Computed values

## Ti10ON (space group P-1), -1% uniaxial strain along [001]
HSE06 results
average DOS within approximately ±0.4 eV of the Fermi level: 0.452 states/eV per atom
E_strained − E_unstrained: 1.041 meV atom⁻¹
applied uniaxial stress (σ > 0 for tension): -2.374 GPa

## hemusite (Cu6SnMoS8), at a pressure of 4 GPa
LC-ωPBE results
computed direct band gap: 6.722 eV

## LuMn2Sn2 (space group I4/mmm), same cell size and shape as LuMn2Ge2
r2SCAN results
magnetic moment: 1.22 Bohr magnetons per atom

## Mn3Ge (space group P63/mmc), +2.4% uniaxial strain along [1-100], other dimensions held
r2SCAN results
magnetic moment: 1.44 Bohr magnetons per atom
experiment: unstrained Mn3Ge (D0_22, I4/mmm): saturation moment per atom = 0.23 μB (298 K, composition Mn3.4Ge)

## PdCu2Zn2 (space group R-3m), same cell size and shape as PdAu2Zn2
r2SCAN results
reflectivity at 589 nm: 67.34 %
optical constant n at 589 nm: 1.299
Im(ñ) at 589 nm: 3.260
optical constant n at 193 nm: 1.118
Im(ñ) at 193 nm: 1.635

## CoB (space group Pnma), (100) biaxial strain, ε = +1.5%
LDA results
average DOS within approximately ±0.2 eV of the Fermi level: 0.191 states/eV per atom

## Ir6LiAl5 (space group Cmmm), +1.5% uniaxial strain along [001]
r2SCAN results
mean atomic volume: 13.3 A^3/atom

## Fe3AlInSi3 (space group P-1), (001) biaxial strain, ε = -1%
r2SCAN results
computed band gap: 0.22 eV